DFT results

| formula | space group | case | functional | result |
|---|---|---|---|---|
| CaMn2As2 | I4/mmm | - | r2SCAN | ΔHf -0.83 eV/atom |
| (001)-oriented monoclinic SbBr surface | P2_1/m, no. 11 | - | r2SCAN+rVV10 | γ_surf 0.14 J/m^2 |
| orthorhombic nickel iron selenide (NiFe2Se3) | Cmme, no. 67 | double counting: fixed, kelvin: 600 | PBEsol+DMFT at 600 K with a fixed double counting | magnetic-ion share of the DMFT DOS at the gap edge where that share is smaller (0 if gapless or if a wide band sets the gap) 0.00 % |
| orthorhombic NbPTe3Se | Cmmm, no. 65 | - | r2SCAN+rVV10 | ρ_calc 6.59 g/cc; formation energy with respect to competing phases 173 meV/atom; cohesive energy 3.70 eV/atom; N(EF) 0.42 per eV per atom |